CuInMo2O8 (C2/m)
functional: r2SCAN meta-GGA
density: 4.35 g/cm³
energy above competing phases: 36 meV/atom
cohesive energy: 5.18 eV/atom

Sr4Fe4O11 (Pmm2)
functional: r2SCAN meta-GGA
formation energy: -2.33 eV/atom